Computed values

crystal & system & method & remark & number of electrons transferred from the defect to the electrode (Bader) & Bader charge on Cl [e] \\
\hline
Cl_O substitution in the TiN(001)/amorphous HfO$_{2}$/TiN(001) sandwich & interface 1, 2.4 Å from the electrode's outermost plane, site bonded to 2 Hf and 1 Ti, 8.6×10¹³ /cm² & LAK & one site in one model & 0.47 & -0.74 \\